Q: What does DFT-r2SCAN give for tetragonal Pb2Mo2NO5 [P4/mmm, tetragonal]?
A: The crystallographic density D_x is 9.152 g/cm3, the average nearest-neighbour interatomic distance is 2.145 angstrom, the lattice parameter a is 3.972 angstrom, the c-axis lattice parameter is 8.056 angstrom and the ⟨d_NN⟩ (Pb site, 12-fold coordination) is 2.822 angstrom.

Q: What does DFT-PBEsol give for Fe2Co2Pd5Au3 [Cm]?
A: The crystallographic density D_x is 13.21 g/cm3, the average nearest-neighbour interatomic distance is 2.614 angstrom, the lattice parameter a is 7.648 angstrom, the lattice constant b is 7.726 angstrom, the c-axis lattice parameter is 6.061 angstrom and the conventional unit-cell parameter β is 108.4 degrees.

Task: estimate the DFT-PBEsol result for monoclinic Sn3GeS4 [P2/c, monoclinic].
Answer: crystallographic density D_x 5.095 g/cm3, average nearest-neighbour interatomic distance 2.700 angstrom, lattice parameter a 6.956 angstrom, lattice constant b 7.999 angstrom, c-axis lattice parameter 6.910 angstrom and conventional unit-cell parameter β 109.2 degrees

Q: What does rVV10 give for SbSeCl [C2]?
A: The crystallographic density D_x is 4.449 g/cm3, the average nearest-neighbour interatomic distance is 2.727 angstrom, the lattice parameter a is 12.07 angstrom, the lattice constant b is 8.270 angstrom, the c-axis lattice parameter is 9.273 angstrom and the conventional unit-cell parameter β is 130.4 degrees.

Q: What does DFT-PBEsol give for TeS3O8 [C2]?
A: The crystallographic density D_x is 2.903 g/cm3, the average nearest-neighbour interatomic distance is 1.558 angstrom, the lattice parameter a is 7.462 angstrom, the lattice constant b is 5.545 angstrom, the c-axis lattice parameter is 9.807 angstrom and the conventional unit-cell parameter β is 97.26 degrees.

Task: estimate the DFT-HSE06 result for orthorhombic Cs2Cu2SnTe4 [C222, orthorhombic].
Answer: crystallographic density D_x 5.409 g/cm3, average nearest-neighbour interatomic distance 2.960 angstrom, lattice parameter a 6.080 angstrom, lattice constant b 15.82 angstrom, c-axis lattice parameter 6.523 angstrom and ⟨d_NN⟩ (Sn site, 4-fold coordination) 2.769 angstrom

Task: estimate the DFT-r2SCAN result for monoclinic MgCd2Hg2Se5 [C2/m, monoclinic].
Answer: crystallographic density D_x 7.545 g/cm3, average nearest-neighbour interatomic distance 2.789 angstrom, lattice parameter a 13.29 angstrom, lattice constant b 3.977 angstrom, c-axis lattice parameter 9.865 angstrom and conventional unit-cell parameter β 118.1 degrees

Q: What does DFT-PBEsol give for orthorhombic PtCoNi2Al4 [Amm2, orthorhombic]?
A: The crystallographic density D_x is 8.099 g/cm3, the average nearest-neighbour interatomic distance is 2.493 angstrom, the lattice parameter a is 2.900 angstrom, the lattice constant b is 5.802 angstrom, the c-axis lattice parameter is 11.68 angstrom and the ⟨d_NN⟩ (Pt site, 14-fold coordination) is 2.725 angstrom.

Task: estimate the DFT-r2SCAN result for rhombohedral CsMg2Zn2Bi3 [R-3m, rhombohedral].
Answer: crystallographic density D_x 6.048 g/cm3, average nearest-neighbour interatomic distance 2.945 angstrom, lattice parameter a 4.650 angstrom, c-axis lattice parameter 41.31 angstrom and ⟨d_NN⟩ (Cs site, 6-fold coordination) 3.897 angstrom

Q: What does DFT-PBEsol give for rhombohedral Ti2Nb2CrN5 [R-3m, rhombohedral] (R-3m-ordered, unlike-pair fraction 14%)?
A: The crystallographic density D_x is 6.982 g/cm3, the average nearest-neighbour interatomic distance is 2.108 angstrom, the lattice parameter a is 3.009 angstrom and the c-axis lattice parameter is 73.44 angstrom.

Q: What does DFT-r2SCAN give for orthorhombic Cu3Ag [Pmmn, orthorhombic]?
A: The crystallographic density D_x is 9.539 g/cm3, the average nearest-neighbour interatomic distance is 2.559 angstrom, the lattice parameter a is 4.280 angstrom, the lattice constant b is 5.264 angstrom, the c-axis lattice parameter is 4.613 angstrom and the ⟨d_NN⟩ (Ag site, 12-fold coordination) is 2.654 angstrom.

Task: estimate the DFT-r2SCAN result for rhombohedral Pb2Hf7O16 [R-3, rhombohedral].
Answer: crystallographic density D_x 10.18 g/cm3, average nearest-neighbour interatomic distance 2.109 angstrom, lattice parameter a 6.363 angstrom, c-axis lattice parameter 26.79 angstrom and ⟨d_NN⟩ (Pb site, 8-fold coordination) 2.629 angstrom

Q: What does DFT-HSE06 give for Cs2ZnClI3 [Immm]?
A: The crystallographic density D_x is 4.233 g/cm3, the average nearest-neighbour interatomic distance is 3.038 angstrom, the lattice parameter a is 5.367 angstrom, the lattice constant b is 5.848 angstrom, the c-axis lattice parameter is 18.68 angstrom and the ⟨d_NN⟩ (Zn site, 6-fold coordination) is 2.791 angstrom.

Task: estimate the HSE06+D3 result for C30H36Br2N2S4 [P-1].
Answer: crystallographic density D_x 1.477 g/cm3, average nearest-neighbour interatomic distance 1.200 angstrom, lattice constant b 9.345 angstrom, c-axis lattice parameter 19.21 angstrom and mean first-shell distance at the S site 1.639 angstrom

Q: What does r²SCAN+D3(BJ) give for monoclinic HfZrO6 [Pm, monoclinic]?
A: The crystallographic density D_x is 6.700 g/cm3, the average nearest-neighbour interatomic distance is 1.825 angstrom, the lattice parameter a is 4.014 angstrom, the lattice constant b is 3.245 angstrom, the c-axis lattice parameter is 7.018 angstrom and the conventional unit-cell parameter β is 97.42 degrees.

Task: estimate the DFT-HSE06 result for Cd3Sn2Se3TeS [Cm].
Answer: crystallographic density D_x 5.238 g/cm3, average nearest-neighbour interatomic distance 2.670 angstrom, lattice parameter a 21.25 angstrom, lattice constant b 4.428 angstrom, c-axis lattice parameter 6.577 angstrom and conventional unit-cell parameter β 95.70 degrees